[DFT (r2SCAN)] HfZrO4 (hafnium zirconate) (Pc), Cr interstitial migration, an ordered alloy, path: the lowest for long-range travel along one line, charge 0 (remark: a change of spin could lower the barrier; a rival form or path lies close; the supercell may bias an open shell's anisotropy; not checked against measurements): strain derivative of the migration barrier for biaxial strain in the (001) plane (tensile positive) = -190 meV/%, strain coefficient of the migration energy under uniaxial tension along [100] = -110 meV/%
[hybrid DFT (HSE06)] 4H-carborundum, Fe interstitial migration, path: the lowest for long-range travel within one plane, charge 0 (remark: a rival form or path lies close; the supercell may bias an open shell's anisotropy; not checked against measurements): strain derivative of the migration barrier for biaxial strain in the (001) plane (tensile positive) = -107 meV/%, (∂E_m/∂ε)_min over orientations, uniaxial stress along [100], tension positive = -124 meV/%, largest (most positive) strain coefficient of the migration energy among orientations, under uniaxial tension along [100] = 32 meV/%